Calculated properties

| Formula | Symmetry | System | Functional | Work function Φ [eV] |
|---|---|---|---|---|
| Bi2InRh3 | P6/mmm | (10-12) surface | r²SCAN+rVV10 | 4.30 |
| Hf3Ge | P4_2/n | (001) surface | r²SCAN | 4.21 |
| Ga5Be2Ti8Hf12Sb9 | P-62m | (10-10) surface | GGA-PBEsol | 4.35 |
| LiGa2 | P6222 | (11-21) surface | r²SCAN | 3.49 |
| Sr2TiTaO6 | I4/m | (100) surface | r²SCAN+D3 | 2.68 |
| Nb4Ti2Hf | R-3m | (11-20) surface | r²SCAN | 4.34 |
| Cr2AlB2 | Cmmm | (041) surface | r²SCAN | 4.72 |
| η-Sn4Au | Ccce | (111) surface | r²SCAN | 4.22 |
| SrLa4Pb2GeBi | C2/m | (001) surface | r²SCAN | 2.81 |
| Mn3Co2Ni | P-3m1 | (10-12) surface | r²SCAN | 4.35 |
| AlGa2Li | P4/mmm | (210) surface | r²SCAN | 3.77 |
| AgP3 | I-42d | (101) surface | r²SCAN | 4.72 |